an MFM capacitor at V = 0 (film: Pca21 Hf0.5Zr0.5O2 (111), both electrodes: Ru (0001)) (6 cation planes thick, ordered alloy, hcp Ru strained to fit the film, abrupt single-domain model, polarization counted from cubic fluorite, with W in place of all the outermost cations and 1 O added for each outermost cation at its top interface, polarized toward the top interface) was studied in TASK on r2SCAN+rVV10 geometries (remark: the same calculation in HSE06 missed its lab check; the film became distorted at an interface), where its electron barrier (interface that the polarization points away from) equals 2.14 eV, its electron barrier (interface that the polarization points toward) equals 1.73 eV, its hole barrier (interface that the polarization points away from) equals 3.25 eV and its hole barrier (interface that the polarization points toward) equals 3.66 eV.

Within r2SCAN+rVV10, wurtzite AlN with Sc on 50% of the cation sites ((0001) film at +1% biaxial strain, one quasi-random Al24Sc24N48 cell, single domain) (remark: not checked against measurements) is found to have a piezoelectric constant e33 of 4.46 C/m², a piezoelectric constant e31 of -0.97 C/m², a piezoelectric constant e15 of -0.07 C/m² and a piezoelectric constant e31,f of a clamped film of -6.23 C/m².